r2SCAN meta-GGA run on FeS2 (C2/m) finished: heat of formation = -0.42 eV per atom; vs measured: FeS2 (pyrite, Pa-3): formation enthalpy = -42.6 kcal/mol (298 K)
r2SCAN+rVV10 run on FeC6H2O4N2·2H2O (P-1) finished: heat of formation = -0.70 eV per atom
r2SCAN meta-GGA run on AgBi2TeO8 (C2/m) finished: heat of formation = -0.87 eV per atom
r2SCAN meta-GGA run on Nd3O3(PO4) (C2/m) finished: heat of formation = -3.44 eV per atom
r2SCAN meta-GGA run on ScMg2CBi (P4/mmm) finished: heat of formation = -0.41 eV per atom
r2SCAN meta-GGA run on Au6InGe2 (C2/m) finished: heat of formation = 0.01 eV per atom
r2SCAN meta-GGA run on LuTaO4 (I4_1/a) finished: heat of formation = -3.51 eV per atom
r2SCAN meta-GGA run on Sc2Ru3Ga3 (Pmmm) finished: heat of formation = -0.49 eV per atom
r2SCAN+rVV10 run on Cs4SnS4 (P4_2/nmc) finished: heat of formation = -1.28 eV per atom
r2SCAN+rVV10 run on C13H14Br2 (P-1) finished: heat of formation = 0.18 eV per atom
r2SCAN+U run on KCoCl3 (P6_3/mmc) finished: heat of formation = -1.53 eV per atom
r2SCAN meta-GGA run on MgPdGa4 (Cmcm) finished: heat of formation = -0.28 eV per atom
r2SCAN meta-GGA run on HfAu4 (Pnma) finished: heat of formation = -0.43 eV per atom
r2SCAN meta-GGA run on Li3Cr2TiSe6 (C2/m) finished: heat of formation = -1.19 eV per atom
r2SCAN meta-GGA run on YTi2Ir3 (P4/mmm) finished: heat of formation = -0.94 eV per atom
r2SCAN meta-GGA run on La2Pd4AgGe3 (P-4m2) finished: heat of formation = -0.78 eV per atom